{"formula": "dissociative electron attachment to gas-phase TiH₂Cl₂ yielding TiH₂Cl⁻ + Cl", "xc": "r2SCAN-D4//ωB97X-D3(BJ)", "remark": "not checked against measurements", "thermochemical onset at 0 K [eV]": 3.12}
{"formula": "amorphous SiOCN with 11 at.% H (Si₄₀O₄₀N₁₈C₁₀H₁₄ model)", "case": "reaction Si-N + H2O → Si-OH + H-N of one molecule with one Si-N bond, one reaction site chosen for its low-lying saddle point, scissile bond 1.68 Å, target Si with a first shell of 3 O and 1 N, leaving N with 1 H and 2 Si at 118° and 125° to the scissile bond", "xc": "r2SCAN on r2SCAN+rVV10 geometries", "remark": "the same calculation in r2SCAN+rVV10 missed its lab check on reaction energies; the glass is a bond-switching model; the attacked bond doesn't fully break", "reaction energy ΔE referenced to the isolated molecule and the bare glass, negative if favorable [eV]": -0.87}
{"formula": "gas-phase reaction Ge(CF3)4 → Ge(CF3)3 + CF3", "xc": "a collision-limit estimate on PBE0-D3(BJ)", "remark": "not checked against measurements", "maximum possible log10 k∞ at 200 °C, k∞ in s⁻¹": -11.1, "maximum possible log10 k∞ at 300 °C, k∞ in s⁻¹": -5.6, "maximum possible log10 k∞ at 400 °C, k∞ in s⁻¹": -1.7}
{"formula": "aq. reaction producing SiH₃(NH₂) + SiF(NH₂)(NHSiH₃)₂ from HF + Si(NH₂)(NHSiH₃)₃", "case": "non-ionized species at 1 mol·L⁻¹ in pure water, solvent not modeled explicitly", "xc": "ωB97M-V/SMD//B3LYP-D4", "remark": "checked against only a few measurements; the continuum hydrates HF too weakly", "reaction free energy at 25 °C [kJ/mol]": -82.4, "electronic energy of reaction [kJ/mol]": -71.7}
{"formula": "bare W(110)", "case": "methoxo(methyl)bis(methylcyclopentadienyl)hafnium adsorbed on a full inhibitor layer of acetylacetone (enol) (bound by Hacac → C5H7O2* + ½ H2; 2.7 per nm²), 1.48 nm² cell", "xc": "rev-vdW-DF2//r2SCAN+rVV10", "remark": "not checked against measurements", "E_ads of the molecule (negative = bound) [eV]": -0.68}
{"formula": "Cr_W in free-standing monolayer 2H-WSe₂", "xc": "HSE", "remark": "a hybrid suits the metal reservoir poorly; not checked against measurements", "E_f(q=0), references bcc Cr and bcc W [eV]": 1.17}
{"formula": "B_Si at the Σ11 (113)[11̄0] symmetric tilt grain boundary in CaF2-type CoSi₂", "case": "1 solute atom per 0.94 nm²", "xc": "GGA-PBEsol", "remark": "not checked against measurements; the fracture surfaces are metastable", "change in Griffith work of interfacial separation per solute atom (Rice-Wang, negative if embrittling), solute kept at the site where cleavage finds it [eV]": 0.72}
{"formula": "a-SiO₂ (1.4 free OH nm⁻²)", "case": "etch step (*O)3Si(OH) + HF(g) → (*O)2SiF(OH) + *OH (HF breaking the Si-O back bond), initial d(Si-O) = 1.62, 1.63, 1.65, 1.66 Å at the reacting Si, 1.66 Å bond broken, cell area 1.45 nm²", "xc": "HSE06-D3(BJ)//r2SCAN+rVV10", "remark": "one patch of a glass that a learned potential made; one site of one small amorphous model; the surface is metastable, as it has a lower form", "theoretical E_g of the thin slab before reaction, surface states included [eV]": 6.90, "position of the slab's highest filled level prior to reaction, with the vacuum level set to zero [eV]": -8.95, "vacuum-referenced lowest unoccupied eigenvalue of the slab prior to the step [eV]": -2.05, "theoretical gap between the highest occupied and lowest unoccupied levels of the thin slab at the TS, including surface states [eV]": 6.92, "theoretical thin-slab band gap including surface states with the products adsorbed [eV]": 7.11}
{"formula": "amorphous InGaZnO4 (cooled at 3 K/ps)", "case": "Ga atom (bonded to 4 O; 2.80 Å from the defect) at interstitial H (charge -1; as H on metal; nearest metals In at 1.9 Å, In at 2.0 Å, Ga at 2.7 Å, Ga at 2.8 Å and Zn at 3.0 Å)", "xc": "r²SCAN", "remark": "such values missed their lab check; a learned potential made the glass; usually not the lowest form at this charge", "NQCC C_Q for Ga-71 [MHz]": 22.9, "electric field gradient asymmetry parameter": 0.61}
{"formula": "NH overlayer on Ru(0001)", "case": "supercell area of 1.02 nm²", "xc": "optB88-vdW//rev-vdW-DF2", "E_f per adsorbate at 1.0 nm⁻² (average, referenced to NH₃(g) and H₂(g)) [eV]": -0.80, "E_f per adsorbate at 3.9 nm⁻² (average, referenced to NH₃(g) and H₂(g)) [eV]": -0.72, "E_f per adsorbate at 5.9 nm⁻² (average, referenced to NH₃(g) and H₂(g)) [eV]": -0.57, "E_f per adsorbate at 7.9 nm⁻² (average, referenced to NH₃(g) and H₂(g)) [eV]": -0.52, "E_f per adsorbate at 9.8 nm⁻² (average, referenced to NH₃(g) and H₂(g)) [eV]": -0.42, "E_f per adsorbate at 11.8 nm⁻² (average, referenced to NH₃(g) and H₂(g)) [eV]": -0.27}
{"formula": "Y₃Ge₄", "sg": "#63", "case": "r2SCAN-optimized geometry with lattice parameters a < b < c", "xc": "r2SCAN with spin–orbit coupling + Boltzmann transport with a constant mean free path", "remark": "not checked against measurements", "transverse ordinary magnetoresistance Δρ/ρ_0 (three-axis mean, B × mean free path = 100 T·nm) [%]": 2.6, "transverse ordinary magnetoresistance Δρ/ρ_0 (three-axis mean, B × mean free path = 1000 T·nm) [%]": 55, "orbital contribution to the longitudinal magnetoresistance at Bλ = 100 T nm, averaged over x, y and z [%]": 0.64, "orbital contribution to the longitudinal magnetoresistance at Bλ = 1000 T nm, averaged over x, y and z [%]": 8.0}
{"formula": "MoO(C₂H₄)F₃* fragmentation step giving MoOF₃* + C₂H₄* on an Mo(110) slab", "xc": "optB88-vdW//rev-vdW-DF2", "remark": "the same calculation in rev-vdW-DF2 missed its lab check", "forward activation barrier from the adsorbed reactant [eV]": 0.21}
{"formula": "one Zr atom on a free-standing pristine SnS₂ monolayer with the octahedral 1T structure", "case": "in the ground-state configuration", "xc": "r2SCAN+rVV10", "distance from the sheet's mid-plane [angstrom]": 0.40, "electrons lost by Zr according to Bader charge analysis [e]": 2.12, "shortest Zr–S distance d_min [angstrom]": 2.45}
{"formula": "reaction SiClF(a) → SiCl(a) + F(a) on RhSi(011) in the MnP structure with Si termination (axes b < a < c)", "xc": "optB88-vdW//rev-vdW-DF2", "remark": "not checked against measurements", "reaction energy at infinite separation of the adsorbed species [eV]": 0.04}
{"formula": "a single Cu adatom on monolayer MoSe2", "case": "unreacted with the surface", "xc": "GGA-PBEsol", "remark": "the same calculation in r2SCAN+rVV10 missed its lab check", "E_bind vs. free atom (> 0 if bound) [eV]": 1.63}
{"formula": "gas-phase reaction B(OEt)3 + HF → BF(OEt)2 + EtOH", "xc": "r2SCAN-D4//PBE0-D3(BJ)", "remark": "not checked against measurements", "enthalpy of reaction at 298 K [kJ/mol]": -14.6}
{"formula": "SiCl3 adsorbed on Si/Ti-terminated C54-TiSi2(131) (axes a < b < c)", "xc": "optB88-vdW//rev-vdW-DF2", "remark": "the same calculation in rev-vdW-DF2 missed its lab check; some starts fell apart, so it may be short-lived", "formation energy taking HCl(g), SiH₄(g) and H₂(g) as reference states [eV]": -4.54}
{"formula": "Si₂H₆ adsorbed on silicon (100)-(2×1) with one OH and one H on every dimer, the OH groups lined up on the same side of the row", "case": "coverage 0.85 × 10¹⁴ cm⁻², molecular state", "xc": "r2SCAN+rVV10", "remark": "at best metastable, as a reacted form is lower in r2SCAN+rVV10; some Bader basins are ill defined", "net QTAIM charge of the adsorbate [e]": -0.01}
{"formula": "O vacancy occupied by a single H atom in amorphous In-Ga-Zn-O (In:Ga:Zn = 3:1:2)", "case": "averaged across sites", "xc": "HSE06 (relaxed in HSE06) + transition-state theory with r2SCAN prefactors", "remark": "a learned potential made the glass; not checked against measurements; in r2SCAN it would probably ionise first at some sites", "log10 hopping rate [s⁻¹], metal-bound H to OH, lowest-E_a hop, charge state +1, 100 °C": -2.6, "log10 hopping rate [s⁻¹], metal-bound H to OH, lowest-E_a hop, charge state +1, 250 °C": 1.9, "log10 hopping rate [s⁻¹], metal-bound H to OH, lowest-E_a hop, charge state +1, 400 °C": 4.5}
{"formula": "one Pt atom on a free-standing pristine SnS₂ monolayer with the octahedral 1T structure", "xc": "RPBE on r2SCAN+rVV10 geometries", "remark": "not checked against measurements", "penetration barrier through the sheet from the landing site [eV]": 2.20}
{"formula": "reaction 2 TiSi(s) + SiH2I2(g) → 3/2 TiSi2(s) + 1/2 TiI4(g) + H2(g)", "xc": "RPBE//rev-vdW-DF2", "remark": "this method missed its lab check, putting depositions too far uphill", "electronic energy of reaction [eV]": -0.33, "ΔG_rxn (200 °C, each gas at 1 bar) [eV]": -0.58, "ΔG_rxn (300 °C, each gas at 1 bar) [eV]": -0.62, "ΔG_rxn (400 °C, each gas at 1 bar) [eV]": -0.67}
{"formula": "gas-phase DI process e⁻ + Ir(OAc)₂ → 2e⁻ + Ir(OAc)⁺ + OAc", "xc": "B2GP-PLYP-D3(BJ)//ωB97X-D3(BJ)", "remark": "not checked against measurements", "thermochemical onset at 0 K [eV]": 12.74}
{"formula": "H-covered Si₀.₅Ge₀.₅(100) surface (2×1, 1 H on each dimer atom)", "case": "etch step (*Si)2Ge(OH)2 + H2O(g) → (*Si)Ge(OH)3 + *SiH (H2O breaking the Ge-Si back bond; once the site has reacted with 1 H2O), 1.22 nm² slab cell, reaction at the Ge with starting bonds of 1.79 and 1.80 Å to O and 2.40 and 2.41 Å to Si, of which the 2.41 Å one is cleaved", "xc": "r2SCAN+rVV10", "remark": "one random arrangement of the alloy", "transition-state shift in the cell's outward dipole moment, referenced to the surface before the step [e Å]": 0.12, "net charge on the reacting Si atom at the transition state from Hirshfeld population analysis [e]": -0.12, "net charge on the reacting Ge atom at the transition state from Hirshfeld population analysis [e]": 0.42, "net charge on the reacting O atom at the transition state from Hirshfeld population analysis [e]": -0.16, "net charge on the reacting H atom at the transition state from Hirshfeld population analysis [e]": 0.10, "change in outward dipole moment per cell from the initial surface to the adsorbed products [e Å]": -0.07}
{"formula": "reaction C2H6* → 2 CH3* on Si-terminated hexagonal MoSi2(10-11)", "xc": "r2SCAN+rVV10//rev-vdW-DF2", "remark": "not checked against measurements", "reaction energy at infinite separation of the adsorbed species [eV]": -0.78}
{"formula": "alpha-Al₂O₃", "case": "H–Zn complex (Hᵢ–Zn_Al), charge 0, C1 symmetry, local vibrational mode: the highest of 3, mainly a stretch of O-H", "xc": "PBEsol at r2SCAN's lattice", "remark": "rough, as the stretch pulls hard on its neighbours", "harmonic frequency ω [cm-1]": 2914}
{"formula": "gas-phase dissociative electron attachment e⁻ + Si(iPr)F3 → SiF3 + iPr⁻", "xc": "PBE0-D3(BJ)//ωB97X-D3(BJ)", "remark": "not checked against measurements", "thermochemical onset at 0 K [eV]": 4.22}
{"formula": "gas-phase ion-pair formation e⁻ + TeHMe → TeMe⁺ + H⁻ + e⁻", "xc": "CCSD(T)//ωB97X-D3(BJ)", "remark": "not checked against measurements", "thermochemical onset at 0 K [eV]": 10.30}
{"formula": "HfN in amorphous form", "case": "formed by rapid cooling of the melt", "xc": "GGA-PBEsol", "remark": "a learned potential made the glass", "g(E_F) [states/(eV atom)]": 0.31, "energy above the Fm-3m crystal [eV/atom]": 0.501}
{"formula": "amorphous ternary Sn-Zn-O oxide, Sn:Zn = 2:1 by atom count", "xc": "r²SCAN", "remark": "a learned potential made the glass; not checked against measurements", "⟨m_e*⟩ [mₑ]": 0.224, "high-frequency dielectric constant": 4.26, "density [g/cm³]": 6.33}
{"formula": "amorphous In-Ga-Zn oxide (In:Ga:Zn = 1:3:6)", "case": "O atom (bonded to 1 In and 3 Zn; 3.84 Å from the defect) at interstitial H (charge +1; as a hydroxyl; nearest metals Ga at 2.4 Å, In at 2.6 Å, In at 2.6 Å, Zn at 2.7 Å and Zn at 2.9 Å)", "xc": "r²SCAN", "remark": "not checked against measurements; a learned potential made the glass; without the cell's charged background, about 0.2 eV higher per unit of positive charge; with the core hole its sign may differ", "initial-state contribution to the O 1s binding energy shift from the average over O atoms in the defect-free film [eV]": 0.31, "ΔE_B(O 1s, initial state) with respect to the same site in the defect-free cell [eV]": 0.17}
{"formula": "Au", "sg": "#225", "case": "(111) ISF, 2% biaxial compressive strain in the plane", "xc": "PBEsol on r2SCAN geometries", "remark": "not checked against measurements", "fault energy per unit area [mJ/m²]": 5.1}
{"formula": "m-Hf₀.₅Zr₀.₅O₂ (1̄11) slab in vacuum (P21/c, 5 cation layers)", "case": "2 H₂O adsorbed on each side of the slab per 44 Å² cell, alternating Hf and Zr cation planes", "xc": "r2SCAN+rVV10", "remark": "not checked against measurements; sensitive to the arrangement of H", "interlayer relaxation between cation layers 1 and 2 relative to the bulk (numbered from the surface with the higher vacuum level) [%]": 0.2, "interlayer relaxation between cation layers 2 and 3 relative to the bulk (numbered from the surface with the higher vacuum level) [%]": 0.4, "interlayer relaxation between cation layers 3 and 4 relative to the bulk (numbered from the surface with the higher vacuum level) [%]": 0.4, "interlayer relaxation between cation layers 4 and 5 relative to the bulk (numbered from the surface with the higher vacuum level) [%]": 0.1}